Simulation summary

compound & space group & system & method & remark & result \\
\hline
Cu$_{2}$HgO$_{4}$ & I4$_{1}$/a & mercury-site silver, 1 in 4 & LDA+SOC & - & net μ$_{spin}$ per cell 0.955 μB; max. atomic spin moment m$_{s}$ 0.238 μB; largest orbital moment magnitude on any atom 0.078 μB \\
CdHgZnS$_{3}$ & Pmm2 & zinc-site gold (site 2 of 2), 1 in 4 & PBEsol & doubtful & net μ$_{spin}$ per cell 0.438 μB; max. atomic spin moment m$_{s}$ 0.098 μB \\